Within DFT-r2SCAN, K2NiF4-type ZrSr2O4 is found to have an αe of 3.87, an electron-polaron binding energy Eb of 200 meV, a Fröhlich polaron coupling constant for holes of 5.93 and a mean polar LO phonon energy of 50 meV. AlGaP2 (#160) (calculated at 300 K) was studied in DFT-r2SCAN, where its frequency below which phonons contribute 50% of κL equals 68 cm^-1 and its frequency below which phonons contribute 90% of κL equals 163 cm^-1.